According to r²SCAN+rVV10, the etch step CHF3(g) → CHF2 (on 3 Mo) + F (on 3 Mo) (CHF3 breaking its C-F bond) on bare Mo(110) (1.12 nm² cell) has a q_Bader(Mo, reacting atom) at the TS of 0.14 e, a q_Bader(C, reacting atom) at the TS of 1.54 e and a q_Bader(F, reacting atom) at the TS of -0.70 e.